Simulation summary

ordered Mg₀.₂₅Zn₀.₇₅O (space group Pmm2), N atom occupying an O lattice site (next to 2 Mg and 2 Zn), 6.25% N by GGA-PBEsol (remark: doubtful) → total magnetic moment per cell 0.998 μB, max. atomic spin moment m_s 0.380 μB
C₂SiTi (space group P3m1), As atom occupying a C lattice site (site 6 of 6), 1 in 18 by GGA-PBE (remark: doubtful) → total magnetic moment per cell 0.001 μB, max. atomic spin moment m_s 0.000 μB
Zn3In2S6 (space group P3m1), neutral In vacancy (6-fold site), 33-atom cell by PBE+D3(BJ) (remark: doubtful: the moment doesn't fit the electron count, so bands are partly filled on this k-mesh) → total magnetic moment per cell 1.348 μB, max. atomic spin moment m_s 0.166 μB
ordered Ge₁.₅Si₁.₅N₄ (space group Pm), neutral Si vacancy (site 2 of 3), 28-atom cell by PBEsol+D3(BJ) → total magnetic moment per cell 3.969 μB, max. atomic spin moment m_s 0.356 μB
CrN (chromium nitride) (space group I4/mmm), C atom occupying a N lattice site, 1 in 16 by GGA-PBEsol → total magnetic moment per cell 2.198 μB, max. atomic spin moment m_s 1.862 μB
ordered In₀.₅Al₀.₅N (space group P3m1), C atom occupying a N lattice site (next to 1 Al and 3 In), 12.5% C by GGA-PBEsol (remark: doubtful) → total magnetic moment per cell 0.257 μB, max. atomic spin moment m_s 0.084 μB
rhombohedral B4C (space group R-3m), neutral B vacancy (next to 5 B and 1 C), 60-atom cell by GGA-PBEsol → total magnetic moment per cell 1 μB, max. atomic spin moment m_s 0.081 μB
ordered In₀.₅Ga₀.₅P₀.₅As₀.₅ (space group P3m1), neutral As vacancy (next to 3 Ga and 1 In), 32-atom cell by GGA-PBE (remark: doubtful) → total magnetic moment per cell 0.317 μB, max. atomic spin moment m_s 0.027 μB